First-principles data

Calculations on a Zn atom (bonded to 3 O at 1.86 to 1.97 Å) in amorphous In-Zn oxide (In:Zn = 1:3) (defect-free, quenched sample 1) with r²SCAN with semicore states (remark: such values missed their lab check; a learned potential made the glass) yield a ⁶⁷Zn quadrupole coupling C_Q (eQV_zz/h) of 57.0 MHz.
With HSE06 + Boltzmann transport with a constant mean free path, we obtain for La₃Ni₄Ga₂ [C2/m] (r2SCAN structure, axes b < c < a) (remark: the same calculation in r2SCAN missed its lab check) a direction-averaged initial slope dρ_H/dB of the ordinary Hall resistivity at 295 K (negative if electron-like) of 2.26 ×10⁻¹⁰ m³/C.
Calculations on the reaction 2 Ni(CH2CHCH2)Cp(g) + 4 SiHCl3(g) → Ni2Si(s) + 3 SiCl4(g) + 2 CpH(g) + 2 CH3CHCH2(g) with optB88-vdW//rev-vdW-DF2 (remark: this method missed its lab check, putting depositions too far uphill) yield an electronic reaction energy ΔE_r of -3.43 eV, a ΔG at 200 °C with each gas at 1 bar of -3.80 eV, a ΔG at 300 °C with each gas at 1 bar of -3.93 eV and a ΔG at 400 °C with each gas at 1 bar of -4.05 eV.
With B3LYP-D4/C-PCM, we obtain for TS3 for Ge–O cleavage by H₃PO₄ in the GeO₂ cluster model Ge(OH)₂F-OGe(OH)₃ in aqueous solution (3 further explicit waters, etchant at 1 mol/L, associative path; at this point: Ge-O breaks) a Ge–O distance to the leaving group of 2.774 Å and a magnitude of the imaginary wavenumber of 34 1/cm.
With PBE0-D3(BJ)//ωB97X-D3(BJ), we obtain for the gas-phase dissociative electron attachment e⁻ + SnMe(NMe2) → Sn(NMe2)⁻ + CH3 (remark: not checked against measurements) a thermodynamic threshold (T = 0 K) of 1.68 eV.
Calculations on an isolated pair of neutral Fe and Re atoms (lowest electronic state found) with scalar-relativistic r²SCAN yield an energy of the highest occupied orbital at an internuclear distance of 0.3 Å of -5.59 eV, an energy of the highest occupied orbital at an internuclear distance of 0.35 Å of -7.28 eV, an energy of the highest occupied orbital at an internuclear distance of 0.4 Å of -4.89 eV, an energy of the highest occupied orbital at an internuclear distance of 0.45 Å of -4.56 eV, an energy of the highest occupied orbital at an internuclear distance of 0.5 Å of -4.18 eV and an energy of the highest occupied orbital at an internuclear distance of 0.6 Å of -3.73 eV.
Calculations on a C atom (in C4H10In; bonded to 3 H and C; one of 2 alike) of reacted InEt3 (split into C4H10In (on O) and C2H5 (on In)) on clean a-InGaZnO₄ slab (coverage 0.86 per nm²) with r²SCAN ΔSCF on r²SCAN+rVV10 geometries (remark: not checked against measurements; one small patch, and a learned potential made the glass; other products may be lower) yield a core-level C 1s binding-energy shift (relative to C bonded to 3 H and C in gaseous InEt3) of 0.34 eV, an initial-state part of the C 1s shift (relative to C bonded to 3 H and C in gaseous InEt3) of 1.23 eV and a final-state (screening) part of the C 1s shift (relative to C bonded to 3 H and C in gaseous InEt3) of -0.89 eV.
With DD-PBE0, we obtain for two H at a single O vacancy site in amorphous In Ga oxide with In and Ga in the atomic ratio 1:2 (remark: a learned potential made the glass; not checked against measurements; a larger cell would probably lower r2SCAN's barrier at some sites) a standard deviation among sites of the lowest energy barrier for two metal-bonded hydrogen atoms to combine into H₂ in a single hop (charge 0) of 0.60 eV and a standard deviation across sites of the minimum single-step activation energy for 2 M–H → M–H + OH (M = metal, q = 0) of 0.68 eV.
Calculations on a vacancy of Hf in HfZrO4 [Pc] (polar orthorhombic phase, Hf and Zr in alternate (001) planes, charge -1, spin 1/2, about C1 symmetry, nucleus: Zr with 7 O at 1.98 to 2.29 Å, 4.63 Å from the atom with the most spin) with DD-PBE0 on HSE06 geometries (remark: the state is in doubt; the isotropic part lacks core polarization) yield a Zr-91 spin-dipolar hyperfine constant A_dip (A∥ = A_iso + 2A_dip) of -0.69 MHz.
Calculations on clean, flat Si-terminated C49-TiSi₂(010) surface (cut with its top layer 1.99 Å above the next (Ti) layer, primitive surface cell) with DFT (r2SCAN) (remark: not checked against measurements) yield an interband reflection fraction for electrons of 0.03.
Calculations on the reaction [C4H9O3P]H* + Hf(OtBu)4 → [C4H9O3P]Hf(OtBu)3* + tBuOH (Hf(OtBu)4 = tetrakis(tert-butoxo)hafnium) at a full inhibitor layer of butylphosphonic acid (bound by BuPO3H2 + OH* → PC4H10O3* + H2O; 3.3 per nm²), less one molecule per cell, on a-HfO₂ with a surface OH coverage of 6.7 per nm² (1.19 nm² cell, gas at 10 Pa) with transition-state theory on rev-vdW-DF2//r²SCAN+rVV10 (remark: not checked against measurements; one patch of a glass that a learned potential made; other bonds change too; with estimated vibrations) yield a log10 of the rate constant of the reverse reaction in s⁻¹ at 250 °C of 7.8.
Calculations on gaseous TiBr (name: titanium monobromide) with CCSD(T)//ωB97X-D3(BJ) yield a vertical ionization energy of 7.02 eV.
With transition-state theory on optB88-vdW//r²SCAN+rVV10, we obtain for the reaction O-H* + Ru(dmpd)2 → O-Ru(dmpd)* + Hdmpd (Ru(dmpd)2 = bis(2,4-dimethylpentadienyl)ruthenium) on OH/NH-covered β-Si₃N₄(0001), with 6.0 OH nm⁻² and 6.0 NH nm⁻² (1.50 nm² cell, gas at 10 Pa) (remark: r2SCAN+rVV10 missed its lab check on sticking probabilities; a lower path may exist; the saddle may be that of another motion; the slab has a lower form) an Arrhenius activation energy of the surface reaction starting from the adsorbed state at 250 °C of 0.90 eV, a common logarithm of the forward reaction rate coefficient (per second, from the adsorbed state) at 250 °C of 4.2, a log10 of the rate constant of the reverse reaction in s⁻¹ at 250 °C of 8.7 and a log10 of the reaction probability at 250 °C of -5.2.
With rev-vdW-DF2//r²SCAN+rVV10, we obtain for the reaction HCl(g) → Cl(surface) + 1/2 H2(g) on initially clean Mo(110) after adsorption of 3.6 Cl atoms per nm² (0.84 nm² cell) (remark: r2SCAN+rVV10 missed its lab check) a mean ΔE_rxn from zero up to this coverage of -2.17 eV.
With r²SCAN+rVV10 with HSE06 band edges + a hydrogenic model with r²SCAN's band mass, we obtain for interstitial Cu in wurtzite CdS [P63mc] (remark: a lower state may be missing; less sure for a partly filled d or f shell) a (1+/0) donor level above the valence band of 2.20 eV and a (1+/0) donor level below the conduction band of 0.03 eV.
Calculations on the gas-phase reaction BH2(OH) → BH(OH) + H with a collision-limit estimate on ωB97M-V//PBE0-D3(BJ) (remark: not checked against measurements) yield an upper bound on log10(k∞/s⁻¹) at 200 °C of -31.7, an upper bound on log10(k∞/s⁻¹) at 300 °C of -23.2 and an upper bound on log10(k∞/s⁻¹) at 400 °C of -17.3.